Calculated properties

Crystal  Space group  Case  Theory  Remark  Result  expt.
KPF6  R-3  -  r2SCAN  -  direction-averaged hole mass m_h (harmonic mean) 6.718 mₑ  -
brookite TiO2  Pbca  -  TASK  -  optical absorption threshold at 10 per micron 3.788 eV; R(589 nm) 18.63 %; n(589 nm) 2.519; k at 589 nm 0.000; n(193 nm) 1.882; k at 193 nm 1.083  refractive index 2.6 (brookite, at 500 nm)
Nb3CrAl2B2  P3m1  -  PET-OMat-S (machine-learned potential)  -  G_VRH 94.13 GPa; Hill-averaged Young's modulus 232.3 GPa; elastic constant C11 246.3 GPa; elastic constant C12 85.02 GPa; elastic constant C13 101.0 GPa; elastic constant C33 245.2 GPa  -
RuNi2Cu2Al5  P4mm  -  PBEsol  without LO-TO splitting  top zone-centre optical mode 404 cm^-1  -
Ca5CrSe6  C2/m  -  MACE-MPA-0 (machine-learned potential)  -  lowest optical phonon frequency at Γ (imaginary shown as negative) 68.69 cm^-1  -
Ta2SnO6  C2/m  (001)-plane biaxial strain: -0.8%  PBEsol  -  direction-averaged hole mass m_h (harmonic mean) 1.721 mₑ; strain energy per atom 1.454 meV atom⁻¹; mean in-plane stress σ_∥ (positive = tensile) -1.804 GPa  -
Sr2AgBi  P4/mmm  initial structure: P4/mmm, variant 1  HSE06  -  density of states within about 0.2 eV of the Fermi energy 0.385 states/eV per atom; mean Fermi speed 8.724 10⁵ m/s  -
TiMoNbO6  P-31c  -  HSE06  not the ground state  largest atomic spin magnetic moment 2.476 μB  -
KCN  Cc  at 0.5 GPa  HSE06  -  calculated direct band gap 7.082 eV; median of the optical transition energies 11.72 eV  -
CrB-type NbB  Cmcm  (010) biaxial strain, ε_∥ = +3%, ε_⊥ = 0  PBEsol  -  density of states within about 0.2 eV of the Fermi energy 0.242 states/eV per atom; mean Fermi speed 5.510 10⁵ m/s; strain energy per atom 40.71 meV atom⁻¹; mean in-plane stress σ_∥ (positive = tensile) 18.34 GPa  -
NaTaF6  Fm-3m  (111)-plane biaxial strain: +1%  HSE06+BSE  -  E_B of the lowest-lying direct exciton 4.628 eV; energy of the first bright exciton 5.279 eV; BSE refractive index at 589 nm 1.445  -
NpAsS  P4/nmm  -  PBEsol+SOC  -  density of states within about 0.2 eV of the Fermi energy 1.678 states/eV per atom; largest atomic spin magnetic moment 3.028 μB; magnitude of the largest atomic orbital magnetic moment 2.597 μB  -